Calculated properties

We ran r2SCAN+D4 on a neutral H interstitial defect (H_i) in Ga2Al3As4Sb (Imm2, no. 44) (vs. pure elements, 30 atoms/cell) (remark: doubtful: it includes the strain energy of another functional's geometry) and found that its defect formation enthalpy ΔHf is 1.95 eV.

We ran PBEsol+DMFT on YCo4Ga8 (I4/mmm, no. 139) and found that its long-time d-shell moment in the paramagnet (maximum over sites) is 0.216 μ_B and its largest instantaneous d-shell moment m_inst is 1.402 μ_B.

We ran GGA-PBEsol on In2BiSe4 (Imma, no. 74) and found that its computed VBM–CBM gap is 0.00 eV.

We ran HSE06+D3(BJ) on a Pb-on-In substitution (Pb_In) (site 1 of 4) in In4Ga4Se7Te (Pm, no. 6) (with 12.5% lead) and found that its computed widest DOS gap near the Fermi level EF is 0.252 eV and its computed energy gap between occupied and unoccupied states is 0.000 eV.